formula  space group  functional  cell volume per atom [Å^3/atom]
K3MnIn3Br8  R-3m  r²SCAN+U+rVV10  36.4
Sr2LaPt  P4/nmm  r²SCAN  41.5
TiNb2Si6  C222  r²SCAN  14.4
RbKTl2I8  I-4  r²SCAN+rVV10  44.9
ScFe5Ga7  Imm2  r²SCAN  14.2
FePd7  Fm-3m  r²SCAN  14.7
CaTi(PO4)2  C2/m  r²SCAN  12.2
Zr4Co3Ge  Pm  r²SCAN  17.1
Ba3InP  C2/m  r²SCAN+rVV10  41.3
CaPb2IrO6  P2_1/c  r²SCAN  13.9
PtRh5Te8  F-43m  r²SCAN  23.9
Co5PdTe12  C2/m  r²SCAN+rVV10  23.4
Ti12Zn3Ga  P4/mmm  r²SCAN  16.1
Ca2NiPd3Sn4  P-4m2  r²SCAN  21.8
LaAuTe2  P-42_1m  r²SCAN+rVV10  31.6
Cu2TiV3(PO4)6  P1  r²SCAN+U  12.0
SrEuAg2S2F2  P4mm  r²SCAN  18.6
Cs3BaMg2H9  P-3m1  r²SCAN  18.1
Ti2NiCu  P4/mmm  r²SCAN  13.9
Ag3IrCl8  C222  r²SCAN+rVV10  23.9
RbNaTe5  Cm  r²SCAN+rVV10  36.4
Zn2GaSiAs4  I-42m  r²SCAN  21.9
Zr2RhGa3  Cm  r²SCAN  17.3
La2Ni4GaSi  P-3m1  r²SCAN  17.9
Sc3Mn2PdGe3  Amm2  r²SCAN  17.3
Hf3TiSi4  Pm  r²SCAN  16.4
Ag2AuSn2  P-1  r²SCAN  22.1
Mg2NiIr3Si4  P-4m2  r²SCAN  15.1
Fe4Al3B2  P4/mmm  r²SCAN  10.1
Rb4HgBr6  R-3c  r²SCAN+rVV10  35.6
Sc2CuZn2  C2/m  r²SCAN  17.5
Pd8SnGe2  Immm  r²SCAN  15.6